DFT results

crystal & case & functional & remark & result \\
\hline
NH2/NH-terminated β-Si3N4(0001) (6.0 NH2/nm², 6.0 NH/nm²) & etch step (*N)2SiF2 + MeOH(g) → (*N)SiF2(OCH3) + *NH (MeOH breaking the Si-N back bond; once the site has reacted with 1 HF; the site also has a dative bond to *NH2), 1.50 nm² cell & HSE06-D3(BJ)//r²SCAN+rVV10 & - & calculated band gap of the thin slab before the reaction step, including surface states 4.39 eV; E_HOMO (slab, before reaction, vs. vacuum) -5.19 eV; lowest unoccupied level of the slab relative to the vacuum level before reaction -0.80 eV; calculated HOMO–LUMO gap of the thin slab at the transition state, including surface states 3.90 eV \\
4H-SiC & defect pair of a P-on-Si substitution and a native C interstitial, 4H polytype, charge -1, C1 but nearly Cs symmetry & RPBE at r²SCAN's lattice & - & d(C–C) at the defect 1.453 angstrom; minimum P-C bond distance at the defect site 1.639 angstrom \\
Ir(111) with a quarter monolayer of O adsorbed at fcc hollows in a (2×2) pattern & C atom (bonded to 3 H and N; C-N 1.36 Å; one of 2 alike) of intact adsorbed HfCp(NMe2)3, coverage 0.98 per nm² & RPBE ΔSCF on r²SCAN+rVV10 geometries & not checked against measurements & C 1s XPS chemical shift vs. gas-phase Hf(C5H5)[N(CH3)2]3 (C bonded to 3 H and N) after adding the surface's pre-adsorption work function -0.68 eV \\
2H-MoS2 (P63/mmc) with As on 6.25% of the S sites (2.3×10²¹ cm⁻³) & bulk layered crystal, periodic array of neutral dopants, at the undoped r2SCAN+rVV10 lattice, no spin-orbit coupling & LAK on r²SCAN+rVV10 geometries & not checked against measurements; the band is ill-defined at some k-points; the mass is rough, as the band is strongly mixed & band velocity renormalization v/v_undoped at the Fermi surface (corrected for Brillouin-zone folding) 0.93 \\